We ran vdW-DF2 on H$_{2}$S/TiN(100), clean surface (non-dissociative adsorption, θ = 0.86 nm⁻²) and found that its shortest interfacial S-Ti bond, adsorbate S to substrate Ti is 2.82 angstrom. When the aqueous oxidation of the Ge-Si bond of GeH(SiH3)(OH)-SiH3 (a cluster model of SiGe) by HO2⁻ (3 further explicit waters, etchant at 1 mol/L, an alternative to the lowest path found, multistep oxidation) is calculated with PBE0-D3(BJ)/SMD//B3LYP-D4 (remark: this method missed its lab check; the vibrations don't confirm a saddle; ωB97M-V's barriers for Ge and SiGe are far above those from measured etch rates), the effective activation Gibbs energy at 25 °C (maximum rise above the lowest preceding minimum, reactants included) is 42.5 kJ/mol. We ran r²SCAN+rVV10 on Si-doped wurtzite AlN with Si on 6.25% of cation sites and charge-compensating vacancies on 2.08% of cation sites ((0001)-oriented film at -3% biaxial strain, single Al$_{44}$Si$_{3}$N$_{48}$ special quasirandom structure, monodomain) and found that its piezoelectric tensor component e33 at fixed internal coordinates is -0.57 C/m², its ion-relaxation contribution to e33 is 1.60 C/m² and its clamped-ion component C33 of the elastic tensor is 549 GPa. When adsorbed Al(CH$_{3}$)$_{2}$I on Mo(111) is calculated with detailed balance with unit sticking on r²SCAN+rVV10//rev-vdW-DF2 (remark: the same calculation in rev-vdW-DF2 missed its lab check on binding energies; some starts fell apart, so it may be short-lived), the base-10 logarithm of the desorption rate constant in s⁻¹ at 200 °C is -23.6, the base-10 logarithm of the desorption rate constant in s⁻¹ at 300 °C is -16.3 and the base-10 logarithm of the desorption rate constant in s⁻¹ at 400 °C is -11.1. We ran rev-vdW-DF2//r²SCAN+rVV10 on the reaction Mg(C5H5)2(g) + NH2* → NH(MgC5H5)* + C5H6(g) (exchange with a surface group; the two bonds swap partners) at a surface Ga atom on H-terminated In$_{0.25}$Ga$_{0.75}$N(0001) apart from the reaction site (H-covered to 0.75 monolayer, next to an H-covered Ga, 1.11 nm² periodic surface cell) (remark: not checked against measurements; one random arrangement of the alloy) and found that its energy change on going from the separated reactants to the separated products is -0.01 eV, its energy of the adsorbed products relative to the separated reactants, before desorption is -0.79 eV and its desorption energy of the gas-phase product is 0.79 eV. When an In atom (bonded to 6 O; 3.76 Å from the defect) at interstitial H (charge +1; as a hydroxyl; nearest metals In at 2.4 Å, Zn at 2.5 Å, In at 2.6 Å, Zn at 2.9 Å and In at 3.2 Å) in amorphous In-Zn mixed oxide with a molar In-to-Zn ratio of 5:1 is calculated with HSE06 on r²SCAN geometries (remark: such values missed their lab check, which had only other elements; a learned potential made the glass), the ¹¹⁵In C_Q is -225 MHz. We ran DFT (r2SCAN) on the a fault with a vector of about [0.44 -0.38 0.5], which began as the Al-rich antiphase boundary on (2 1 0) with displacement vector 1/2[1 -1 1] in CsCl-type OsAl (remark: it slid to another displacement vector as it relaxed) and found that its radius of the largest sphere containing no nuclei is 1.76 angstrom. When the decomposition CH$_{2}$NH$_{2}$* → CH$_{2}$NH* + H* over Ni-terminated δ-Ni$_{2}$Si(100), indexed with b < a < c is calculated with rev-vdW-DF2, the length of the breaking N-H bond in the transition state is 1.49 angstrom, the TS imaginary mode frequency with a frozen slab (absolute value) is 1007 1/cm, the net atomic Bader charges summed over the adsorbate in the transition state is -0.07 e and the ZPE correction to E$_{a}$,fwd is -0.22 eV. When gaseous [LiCl]2 (name: lithium chloride dimer) is calculated with binary-encounter-Bethe (BEB) theory on Hartree-Fock orbitals with an ωB97M-V threshold (remark: not checked against measurements), the peak total electron-impact ionisation cross-section is 9.94 Å² and the electron energy at the peak of the ionisation cross section is 61 eV. We ran DFT (LDA) on wurtzite AlN doped with 41.7% Lu on the cation sites (σ = 0, Al$_{28}$Lu$_{20}$N$_{48}$ SQS (one configuration), homogeneous P reversal, wurtzite → h-BN-like → inverted wurtzite) (remark: the same calculation in r2SCAN+rVV10 missed its lab check; real films switch at far lower fields) and found that its E$_{c}$ (intrinsic, max. path slope, forward) is 12.0 MV/cm and its intrinsic E$_{c}$ from the steepest slope of the path (backward) is 13.5 MV/cm. When the gas-phase dissociation Ir(MeCp)(CO)2⁺ → Ir(CO)2 + MeCp⁺ is calculated with ωB97M-V//ωB97X-D3(BJ) (remark: not checked against measurements; a ground state's spin is unsure), the ΔE of dissociation at 0 K is 4.82 eV. When one Sc atom on ideal, vacancy-free freestanding monolayer graphene is calculated with r²SCAN+rVV10 (remark: this method missed its lab check), the binding energy at the most stable site, relative to the free atom (positive = bound) is 1.56 eV, the penetration transition-state energy vs. free atom is 5.81 eV, the energy at the most stable site relative to bulk Sc is 2.64 eV and the E$_{TS}$ for penetration vs. bulk Sc is 10.01 eV. When an O dangling bond (backed by one Si) near the interface of SiO2 on Si0.75Ge0.25(001) strained to Si (5.3 Å into the amorphous SiO2 from interface 1, total charge 0, reaction: O-H + H′2 → O-H′ + HH′) is calculated with r²SCAN+rVV10 (remark: one path at one site in one model; the products have a lower arrangement; the same calculation in HSE06 missed its lab check), the activation energy for the reverse reaction, E$_{a}$,r is 2.80 eV. When gaseous PtF4⁺ (cation of: platinum tetrafluoride) is calculated with ωB97M-V//ωB97X-D3(BJ), the ground state multiplicity M is 4. We ran r²SCAN+rVV10//rev-vdW-DF2 on the reaction SiH4* + Cl* → SiH3* + HCl* on Si-terminated NiSi2(111) (remark: not checked against measurements) and found that its reaction energy E$_{rxn}$, non-interacting separate adsorbates is 0.66 eV. When Al$_{Si}$–V$_{O}$ in Si$_{2}$N$_{2}$O (Cmc2$_{1}$) (in the q = +1 charge state) is calculated with DFT (r2SCAN) (remark: the vacancy's electrons may be shared out unevenly), the Bader charge on a single N atom at 3.4 Å from the defect centre is -2.31 e, the Bader charge on a single Si atom at 3.5 Å from the defect centre is 3.12 e, the average Bader charge of 2 N atoms 3.5 Å from the defect center is -2.28 e, the Bader charge on a single N atom at 3.8 Å from the defect centre is -2.28 e, the Bader charge on a single Si atom at 3.9 Å from the defect centre is 3.13 e and the average Bader charge of 2 Si atoms 4.7 Å from the defect center is 3.13 e. We ran LAK on r²SCAN geometries on an In atom (bonded to 6 O; 3.94 Å from the defect) at interstitial H (charge -1; as H on metal; nearest metals Ga at 1.6 Å, Zn at 1.8 Å, Zn at 2.9 Å, Ga at 3.1 Å and Zn at 3.5 Å) in amorphous-phase InGaZnO$_{4}$ (remark: such values missed their lab check, which had only other elements; a learned potential made the glass; usually not the lowest form at this charge; includes a lasting rearrangement of the glass) and found that its ¹¹⁵In C_Q is -207 MHz. When the reaction OH* + triazole → C2H2N3* + H2O (triazole = 1,2,4-triazole) on a-HfO$_{2}$ with a surface OH coverage of 6.7 per nm² (1.19 nm² supercell, gas pressure 10 Pa) is calculated with transition-state theory on rev-vdW-DF2//r²SCAN+rVV10 (remark: this method missed its lab check on sticking probabilities; a lower path may exist; one patch of a glass that a learned potential made), the log10 of net reaction events per site per second at 150 °C, disregarding competing reactions is 3.4, the log10 of net reaction events per site per second at 250 °C, disregarding competing reactions is 4.2, the log10 of net reaction events per site per second at 350 °C, disregarding competing reactions is 4.0 and the log10 of net reaction events per site per second at 450 °C, disregarding competing reactions is 3.7. When the H interstitial at SiO$_{2}$/4H-SiC interfaces on the two polar faces (1.1 Å into the amorphous SiO2 from interface 2, the C face, (000-1), of 4H-SiC against SiO2, bonded to 1 O at charge +1, bonded to 1 O at charge -1, Fermi level at the VBM of 4H-SiC, against H2 molecules) is calculated with DFT (r2SCAN) (remark: one site in one model; its depth differs with its charge; not checked against measurements), the formation energy of the defect with charge q = +1 is -0.70 eV. We ran DFT (r2SCAN) on a free-standing [010] NW (diameter 0.81 nm) of TiSi$_{2}$ (Fddd) (a < b < c setting, 30 atoms per wire unit cell, composition Ti$_{10}$Si$_{20}$) (remark: this method missed its lab check on elements' work functions; partly reconstructed from the ideal cut; magnetic here, unlike the bulk, perhaps spuriously) and found that its workfunction ϕ is 3.91 eV. When BBB/t-MoSi$_{2}$(112) (Si-terminated) is calculated with rev-vdW-DF2 (remark: this method missed its lab check), the formation energy with BH$_{3}$(g) and H$_{2}$(g) as reference states is -1.93 eV. When the Sc + La system (two neutral atoms in free space) (lowest state found, impact parameter b = 0, vs. E$_{cm}$) is calculated with scalar-relativistic PBE0 (remark: not checked against measurements), the apsis of the collision at 1 eV is 1.980 angstrom, the apsis of the collision at 3 eV is 1.875 angstrom, the apsis of the collision at 10 eV is 1.674 angstrom, the apsis of the collision at 30 eV is 1.423 angstrom, the apsis of the collision at 100 eV is 1.125 angstrom and the apsis of the collision at 300 eV is 0.863 angstrom. We ran DFT (r2SCAN) on a freestanding 1.12-nm-thick (10$\bar{1}$0)-oriented thin film of MoP (P$\bar{6}$m2) (non-symmetric slab, 8 layers of atoms, phosphorus-terminated upper face decorated with ordered hydrogen adatoms at an areal density of 9.7 nm⁻²) and found that its z(H) − z(highest film atom) is 1.41 angstrom and its shortest H–P adsorbate–substrate distance is 1.41 angstrom. When the reaction O-H* + Si(nPr)Cl3 → O-Si(nPr)Cl2* + HCl (Si(nPr)Cl3 = trichloro(propyl)silane) on a-Al$_{2}$O$_{3}$ with a surface OH coverage of 7.2 per nm² (1.11 nm² supercell) is calculated with optB88-vdW//r²SCAN+rVV10 (remark: r2SCAN+rVV10 missed its lab check on barriers; one patch of a glass that a learned potential made; other bonds change too; the slab has a lower form), the energy of the transition state with respect to the separated reactants is -0.78 eV. We ran ωB97X-D3(BJ) on gaseous GeMe2F⁻ (singlet, anion of: fluorodimethylgermanium) and found that its Hirshfeld charge of the germanium atom is -0.07 e, its Hirshfeld partial charge on each Me ligand is -0.28 e and its Hirshfeld charge of the fluorine atom is -0.37 e. We ran DFT (PBEsol) on a free-standing 0.93 nm diameter [111] nanowire of Pt (Fm-3m) (31 atoms per repeat, 300 K, current along the wire) (remark: not checked against measurements; very sensitive to the Fermi level) and found that its ballistic Landauer conductance is 9.27 G₀, its Sharvin conductance per unit cross section G$_{Sh}$/A is 1.05 ×10¹⁵ S/m², its bulk-normalized ballistic conductance per area is 0.496 and its conductivity normalised by its bulk value at the same constant τ is 0.172. When Ge$_{Ga}$–F$_{i}$ in α-GaN (charge 0, atom: Ge with 4 N at 1.92 to 1.94 Å and 1 F at 1.95 Å, part of the defect) is calculated with PBEsol ΔSCF on r²SCAN geometries (remark: such values missed their lab check), the Ge 2p binding energy minus that of germanium substituting for gallium in charge state +1 is -0.51 eV. We ran PBE0-D3(BJ)//ωB97X-D3(BJ) on the gas-phase dissociative electron attachment e⁻ + CH2FBr → CHFBr + H⁻ (remark: not checked against measurements) and found that its thermochemical onset at 0 K is 3.46 eV. We ran ωB97M-V on a saddle from the learned potential OrbMol-v2 on the vapor-phase conversion of W(CO)$_{5}$ into W(NH$_{2}$)$_{2}$(CO)$_{5}$ via N$_{2}$H$_{4}$ oxidative addition (remark: not checked against measurements; DFT didn't confirm this saddle) and found that its electronic energy of the singlet transition state relative to the separated reactants is 160.2 kJ/mol. When Si nitride Si-N bond cleavage by HF$_{2}$⁻ (Si(NH$_{2}$)$_{2}$(OH)-NHSiH$_{3}$ cluster, aqueous phase) (microsolvated by 3 extra waters, 1 mol/L etchant, associative route) is calculated with ωB97M-V/C-PCM//B3LYP-D4 (remark: this method missed its lab check; in ωB97M-V/SMD it lies below a neighboring minimum, so is no barrier from that side), the ΔG of TS2 vs. separated reactants (H transfer, 25 °C) is 49.6 kJ/mol, the relative Gibbs energy of the third transition state (hydrogen transfer, 25 °C, separated reactants = 0) is 52.4 kJ/mol and the ΔG(TS4) vs. separated reactants (Si–N cleavage, 25 °C) is 14.0 kJ/mol. We ran ωB97M-V/SMD//B3LYP-D4 on Si–Si bond scission in SiH$_{3}$-SiH$_{3}$ (Si cluster model) by aqueous OH⁻ (microsolvated by 3 extra waters, 1 mol/L etchant, associative route) (remark: this method missed its lab check) and found that its effective activation Gibbs energy at 25 °C (maximum rise above the lowest preceding minimum, reactants included) is 50.4 kJ/mol, its log10(k$_{Eyring}$/s⁻¹) per bond at 25 °C with 1 mol/L etchant is 4.0 and its decimal logarithm of the second-order Eyring rate coefficient per bond in dm³ mol⁻¹ s⁻¹ at 25 °C and infinite dilution is 4.0. We ran rev-vdW-DF2 on the band of the twist of CH2 bonded to C and Si (mixed with the rock of CH3 bonded to C; the higher in wavenumber of 2 such; one mode per cell) at the reacting site after the step O-H* + Si(nPr)(OMe)3 → O-Si(nPr)(OMe)2* + MeOH on SiO$_{2}$(101) (α-cristobalite, 4.9 single silanols/nm²) (cell area 1.6 nm²) (remark: not checked against measurements; the product may have lower forms) and found that its surface-normal component of the infrared intensity per cell is 0.0 km/mol.